DFT results

Q: What does DFT (r2SCAN) give for P-doped HfSi2(010)/Si(001) interface (P on Si site) (1.69×10¹⁴/cm²) (remark: the contact is strongly strained; an idealized interface; this method failed its lab check)?
A: The energy on the substitutional site in the interior of Si relative to the main interface site is 0.71 eV, the substitutional impurity energy in the seventh atomic plane of silicon, referenced to the principal interface site is 0.69 eV, the energy at the substitutional site in the third Si atomic layer relative to the main interface site is 0.48 eV, the relative energy when substituting for Si in the first Si atomic layer (main interface site = 0) is 0.17 eV, the energy for Si-site substitution in the second HfSi2 atomic layer with respect to the main interfacial site is 0.11 eV and the relative energy (substituting for Si in atomic layer 3 of HfSi2, vs. main interface site) is 0.00 eV.

Task: estimate the DFT (r2SCAN) result for Na_i at the GaAs/Ge(001) heterointerface (1.55×10¹⁴/cm²).
Answer: E_rel of an interstitial in bulk Ge vs. the main interface site 0.09 eV, E_rel of the interface interstitial vs. the main interface site 0.00 eV and energy change on moving from the main interface site to an interstitial site in the interior of GaAs 0.19 eV

Q: What does hybrid DFT (HSE06) give for Al_(Ge,Si) at the CoSi2(001)/Si0.5Ge0.5(001) interface (1.62×10¹⁴/cm²) (remark: the contact is strongly strained; an idealized interface; the same calculation in r2SCAN failed its lab check)?
A: The dopant energy on the Si sublattice deep inside Si0.5Ge0.5, relative to the primary interface site is 1.05 eV, the relative energy (substituting for Si in atomic layer 3 of Si0.5Ge0.5, vs. main interface site) is 0.87 eV, the energy for Si-site substitution in the second CoSi2 atomic layer with respect to the main interfacial site is 0.00 eV and the dopant energy on the Si sublattice deep inside CoSi2, relative to the primary interface site is 0.35 eV.

Task: estimate the DFT (r2SCAN) result for Y impurity at the Ni site of the NiSi(100)/Si(111) heterointerface (1.3×10¹⁴/cm²) (remark: another sort of site lies lower; the contact is strongly strained; a lone dopant may differ; an idealized interface; this method failed its lab check).
Answer: energy on the substitutional site in the interior of Si relative to the main interface site 2.47 eV, energy with respect to the main interfacial site when replacing nickel in the first atomic layer of NiSi 0.34 eV, energy for Si-site substitution in the second NiSi atomic layer with respect to the main interfacial site -0.68 eV, relative energy (substituting for Si in atomic layer 3 of NiSi, vs. main interface site) -0.75 eV, E(Ni site, 4th atomic layer of NiSi) − E(main interface site) 0.00 eV and dopant energy on the Ni sublattice deep inside NiSi, relative to the primary interface site 1.96 eV

Task: estimate the DFT (r2SCAN) result for C-doped Y3Si5(0001)/Si(111) interface (C on Si site) (1.3×10¹⁴/cm²) (remark: another sort of site lies lower; an idealized interface; this method failed its lab check).
Answer: energy for Si-site substitution in the second Y3Si5 atomic layer with respect to the main interfacial site 0.54 eV, dopant energy on the Si sublattice deep inside Y3Si5, relative to the primary interface site 0.57 eV and energy change on moving from the main interface site to an interstitial site in the interior of Y3Si5 0.23 eV

Task: estimate the DFT (r2SCAN) result for a substitutional Sb impurity (Ge or Si site) at the Ge-on-Si(111) interface (1.95×10¹⁴/cm²).
Answer: energy on the substitutional site in the interior of Si relative to the main interface site -0.03 eV, substitutional dopant energy in the sixth silicon atomic layer from the interface, referenced to the primary interface site -0.02 eV, energy at the substitutional site in the third Si atomic layer relative to the main interface site 0.00 eV, dopant energy on the Si lattice site in the second Si atomic layer from the interface, relative to the primary interface site 0.05 eV, relative energy when substituting for Si in the first Si atomic layer (main interface site = 0) 0.03 eV and dopant energy on the Ge lattice site in the second Ge atomic layer from the interface, relative to the primary interface site 0.14 eV

Q: What does DFT (r2SCAN) give for Se-doped MoSi2(001)/Si(110) interface (Se on Si site) (1.59×10¹⁴/cm²) (remark: the contact is strongly strained; an idealized interface; this method failed its lab check)?
A: The energy on the substitutional site in the interior of Si relative to the main interface site is 1.47 eV, the relative energy when substituting for Si in the 5th Si atomic layer (main interface site = 0) is 1.32 eV, the dopant energy on the Si lattice site in the second Si atomic layer from the interface, relative to the primary interface site is 0.34 eV, the relative energy when substituting for Si in the first Si atomic layer (main interface site = 0) is 0.00 eV and the dopant energy on the Si sublattice deep inside MoSi2, relative to the primary interface site is 1.57 eV.

Task: estimate the DFT (r2SCAN) result for O_As at the As-terminated ErAs(001)/GaAs(001) interface (1.56×10¹⁴/cm²) (remark: a lone dopant may differ; an idealized interface; this method failed its lab check on Si and Ge).
Answer: dopant energy on the As sublattice deep inside GaAs, relative to the primary interface site 3.03 eV, energy for As-site substitution in the seventh GaAs atomic plane with respect to the main interfacial site 2.79 eV, relative energy (substituting for As in atomic layer 3 of GaAs, vs. main interface site) 1.67 eV, energy with respect to the main interfacial site when replacing arsenic in the first atomic layer of GaAs 2.20 eV, energy with respect to the main interfacial site when replacing arsenic in the first atomic layer of ErAs 0.00 eV and dopant energy on the As sublattice deep inside ErAs, relative to the primary interface site 1.19 eV

Task: estimate the hybrid DFT (HSE06) result for Sc in place of Al or In at the interface of In0.5Al0.5As on InP(001) (1.43×10¹⁴ per cm²).
Answer: dopant energy on the In sublattice deep inside InP, relative to the primary interface site 0.01 eV, relative energy (substituting for In in atomic layer 3 of InP, vs. main interface site) 0.00 eV and dopant energy on the Al sublattice deep inside In0.5Al0.5As, relative to the primary interface site 0.21 eV

Task: estimate the hybrid DFT (HSE06) result for Zn replacing Al or Ga at the interface of AlN grown on GaN(0001) (2.85×10¹⁴/cm²).
Answer: dopant energy on the Ga sublattice deep inside GaN, relative to the primary interface site 0.04 eV, relative energy (substituting for Ga in atomic layer 3 of GaN, vs. main interface site) 0.01 eV, energy with respect to the main interfacial site when replacing gallium in the first atomic layer of GaN 0.00 eV and dopant energy on the Al sublattice deep inside AlN, relative to the primary interface site 0.19 eV

Q: What does hybrid DFT (HSE06) give for Sc impurity at the Ni site of the NiGe(010)/Ge(001) heterointerface (1.55×10¹⁴/cm²) (remark: another sort of site lies lower; a lone dopant may differ; an idealized interface; the same calculation in r2SCAN failed its lab check)?
A: The energy for Ni-site substitution in the second NiGe atomic layer with respect to the main interfacial site is 0.00 eV, the energy for Ge-site substitution in the second NiGe atomic layer with respect to the main interfacial site is -0.14 eV and the dopant energy on the Ni sublattice deep inside NiGe, relative to the primary interface site is 1.45 eV.

Q: What does DFT (r2SCAN) give for Zn replacing Ga or In at the interface of In0.25Ga0.75N grown on GaN(0001) (2.85×10¹⁴/cm²)?
A: The dopant energy on the In sublattice deep inside In0.25Ga0.75N, relative to the primary interface site is 0.06 eV and the dopant energy on the Ga sublattice deep inside In0.25Ga0.75N, relative to the primary interface site is -0.05 eV.

Task: estimate the hybrid DFT (HSE06) result for O in place of P at the interface of TiN(001) on InP(001) (1.43×10¹⁴ per cm²) (remark: a nearly equal site gives another shift; this method puts another site lower; a lone dopant may differ; an idealized interface; the same calculation in r2SCAN failed its lab check on Si and Ge).
Answer: dopant energy on the P sublattice deep inside InP, relative to the primary interface site 1.60 eV, relative energy (substituting for P in atomic layer 3 of InP, vs. main interface site) 0.83 eV and energy with respect to the main interfacial site when replacing phosphorus in the first atomic layer of InP -0.08 eV

Q: What does DFT (r2SCAN) give for Bi substituting for Ge or Si at the NiSi0.5Ge0.5(10-1)/Si0.5Ge0.5(111) interface (1.88×10¹⁴/cm²) (remark: an idealized interface; this method failed its lab check)?
A: The energy with respect to the main interfacial site when replacing germanium in the first atomic layer of NiSi0.5Ge0.5 is 0.00 eV, the substitutional site energy on the Ge site at the interface, relative to the main interface site is 0.11 eV and the dopant energy on the Ge sublattice deep inside NiSi0.5Ge0.5, relative to the primary interface site is 1.00 eV.

Q: What does hybrid DFT (HSE06) give for Si0.5Ge0.5 on Ge(001) with a substitutional S impurity (Ge or Si site) at the interface (1.55×10¹⁴/cm²) (remark: the alloy is an ordered stand-in)?
A: The energy on the substitutional site in the interior of Ge relative to the main interface site is 0.24 eV, the E_rel of the interface interstitial vs. the main interface site is -0.19 eV, the energy with respect to the main interfacial site when replacing germanium in the first atomic layer of Si0.5Ge0.5 is 0.02 eV, the energy for Ge-site substitution in the second Si0.5Ge0.5 atomic layer with respect to the main interfacial site is 0.00 eV and the dopant energy on the Ge sublattice deep inside Si0.5Ge0.5, relative to the primary interface site is -0.03 eV.

Q: What does DFT (r2SCAN) give for substitutional B on the Al, Ga or In site at the In0.5Al0.5As/In0.5Ga0.5As(001) heterointerface (1.44×10¹⁴/cm²)?
A: The dopant energy on the In sublattice deep inside In0.5Ga0.5As, relative to the primary interface site is 0.02 eV, the dopant energy on the Ga sublattice deep inside In0.5Ga0.5As, relative to the primary interface site is 0.00 eV, the energy on the Ga site in the eighth atomic layer of In0.5Ga0.5As relative to the main interface site is 0.00 eV, the E(In site, 4th atomic layer of In0.5Ga0.5As) − E(main interface site) is 0.03 eV, the E(Ga site, 4th atomic layer of In0.5Ga0.5As) − E(main interface site) is 0.00 eV and the energy for Ga-site substitution in the second In0.5Ga0.5As atomic layer with respect to the main interfacial site is 0.02 eV.